Compound; Space group; Case; Method; Remark; γ_surf [J m⁻²]
tetragonal Pt5Cu4 (100); I4/mmm, no. 139; film 16.1 angstroms in thickness; r²SCAN+SOC; doubtful: it includes the strain energy of another functional's geometry; 1.81
rhombohedral TiCoAl2 (11-20); R3m, no. 160; film 7.1 angstroms in thickness; MACE-MPA-0 (machine-learned potential); -; 1.40
trigonal ScAg2InO4 (10-10); P-3m1, no. 164; film 5.6 angstroms in thickness; r2SCAN meta-GGA; -; 0.82
orthorhombic KIO2F2 (100); Pca2_1, no. 29; film 4.1 angstroms in thickness; r2SCAN meta-GGA; -; 0.20